r²SCAN+rVV10 run on clean W(110) surface, full inhibitor layer of trimethylamine (bound by NMe3 → C3H8N* + ½ H2), grafting density 3.4 molecules/nm², 1.48 nm² simulation cell (remark: this method missed its lab check on layers' densities and losses; its electronic state is in doubt) finished: mean reaction energy per molecule = -1.11 eV, reaction energy of putting back the most weakly held molecule = -0.70 eV
rev-vdW-DF2//r²SCAN+rVV10 run on β-Si3N4(0001) with surface group densities of 6.0 nm⁻² (OH) and 6.0 nm⁻² (NH), full inhibitor layer of butanal (bound by butanal + H* → C4H9O*), grafting density 6.0 molecules/nm², 1.50 nm² simulation cell (remark: r2SCAN+rVV10 missed its lab check on layers' densities and losses; the slab has a lower form; this layer may not form) finished: mean reaction energy per molecule = -0.56 eV, reaction energy of putting back the most weakly held molecule = -0.29 eV
HSE06-D3(BJ)//r²SCAN+rVV10 run on amorphous TiO2 with 4.1×10¹⁴ OH/cm², full inhibitor layer of acetic acid (bound by AcOH + OH* → C2H3O2* + H2O), grafting density 4.1 molecules/nm², 1.46 nm² simulation cell (remark: r2SCAN+rVV10 missed its lab check on layers' densities and losses; one patch of a glass that a learned potential made) finished: mean reaction energy per molecule = -0.22 eV, reaction energy of putting back the most weakly held molecule = -0.25 eV
r²SCAN+rVV10 run on clean Cu(111) surface, full inhibitor layer of hexafluoroacetylacetone (enol) (bound by Hhfac → C5HO2F6* + ½ H2), grafting density 2.7 molecules/nm², 1.48 nm² simulation cell (remark: this method missed its lab check on layers' densities and losses) finished: mean reaction energy per molecule = -0.97 eV, reaction energy of putting back the most weakly held molecule = -1.08 eV
r²SCAN+rVV10 run on clean Mo(110) surface, full inhibitor layer of 3-hexyne (bound by hexyne → C6H9* + ½ H2), grafting density 3.3 molecules/nm², 1.54 nm² simulation cell (remark: this method missed its lab check on layers' densities and losses) finished: mean reaction energy per molecule = -3.30 eV, reaction energy of putting back the most weakly held molecule = -2.67 eV
r²SCAN+rVV10 run on Si(100)-(2×1), with one NH2 and one H on each dimer, and every NH2 on the same side of the row, full inhibitor layer of aniline (bound by aniline → C6H6N* + H*, opening a bond of the surface), 1.18 nm² cell, 2.5 molecules per nm² (remark: this method missed its lab check on layers' densities and losses; this layer may not form) finished: mean reaction energy per molecule = -0.73 eV, reaction energy of putting back the most weakly held molecule = -0.72 eV
r²SCAN+rVV10 run on a-HfO2 with 6.7 F/nm², full inhibitor layer of butanethiol (bound by BuSH + F* → C4H9S* + HF), grafting density 4.2 molecules/nm², 1.19 nm² simulation cell (remark: this method missed its lab check on layers' densities and losses; one patch of a glass that a learned potential made; sensitive to the site; the full layer is unfavourable at 200 °C and 100 Pa; the slab has a lower form; this layer may not form) finished: mean reaction energy per molecule = 0.39 eV, reaction energy of putting back the most weakly held molecule = 0.71 eV
HSE06-D3(BJ)//r²SCAN+rVV10 run on Cu2O(100) with 5.6 bridging OH per nm² (a model of copper's native oxide), full inhibitor layer of ethanol (bound by EtOH + OH* → C2H5O* + H2O), 1.43 nm² cell, 5.6 molecules per nm² (remark: r2SCAN+rVV10 missed its lab check on layers' densities and losses) finished: mean reaction energy per molecule = -0.20 eV, reaction energy of putting back the most weakly held molecule = -0.17 eV